At the r²SCAN with HSE06 band edges level, C49-TiSi2 deposited on Si(110), with segregated S (remark: this method failed its lab check) shows an n-SBH of 0.34 eV and a p-SBH of 0.78 eV.

According to r²SCAN with HSE06 band edges, CoAl deposited on 4H-SiC(0001) (remark: this method failed its lab check) has an n-SBH of 1.51 eV and a p-SBH of 1.63 eV.